First-principles data

Ga3Al2PAs4 (R3m), S substituting for As (site 4 of 4), 25% S | DFT (LDA) (remark: doubtful) | total magnetic moment per cell: 0.005 μB | max. atomic spin moment m_s: 0.001 μB
beta-GaS (P63/mmc, no. 194), two-dimensional structure, 4-layer stack | PBEsol+D3 | EA: 3.94 eV
defect stannite ZnIn2Se4 (I-42m), (101) surface, 15.3 Å film | PBE+D3 | ionization potential (IP): 5.77 eV
Na5Cl4Br (C2/m, no. 12), K_Na (site 3 of 3), 1 out of 15 | MACE-MPA-0 (machine-learned potential) | substitutional energy: -0.10 eV
Ga2AsN(010) surface (Cm, no. 8), 10.7-Å-thick slab | DFT-PBE | EA: 3.91 eV
PtZrSi(110) surface (F-43m, no. 216), 10.8-Å-thick slab | HSE06@PBE (remark: doubtful: the step to a band edge, which was taken from another method's bands, may not hold here) | computed lowest direct bandgap: 0.544 eV
B20 NiSi(001) surface (P213, no. 198), 6.8-Å-thick slab | DFT-PBE | vacuum work function: 4.61 eV; vs experiment: NiSi (Pnma): work function 4.82 eV
2H-NbS2 | PBE+D3(BJ) | length of lattice vector a: 3.302 Å | c-axis lattice parameter: 11.87 Å | calculated density: 4.652 g/cm3 | mean nearest-neighbour distance: 2.464 Å | average interlayer spacing: 5.936 Å; vs experiment: a = 3.31, c = 11.89 Å (hexagonal, two-layer), density 4.41 g/cm³ (hexagonal)
FeCr2O4 (Fd-3m), neutral Fe vacancy, 28-atom cell | DFT-PBE | total magnetic moment per cell: 10 μB | max. atomic spin moment m_s: 3.630 μB
LaTe2(100) surface (Pma2, no. 28), 6.8-Å-thick slab | MACE-MPA-0 (machine-learned potential) (remark: doubtful) | specific surface energy: 0.66 J/m²
Sn2CuAu(11-20) surface (P-6m2, no. 187), 10.6-Å-thick slab | DFT-PBEsol | specific surface energy: 0.85 J/m²
CsCNS(100) surface (Pnma, no. 62), 4.0-Å-thick slab | PBE0@PBE | computed E_gap: 5.90 eV